First-principles data

hcp Al | GGA-PBE | density of states N(E) averaged over approximately E<sub>F</sub> ± 0.2 eV 0.420 states/eV per atom | Fermi-surface average of v<sub>F</sub> 14.66 10⁵ m/s
Hg<sub>4</sub>PTe<sub>2</sub>Br (#25) | GGA-PBE | density of states N(E) averaged over approximately E<sub>F</sub> ± 0.2 eV 0.022 states/eV per atom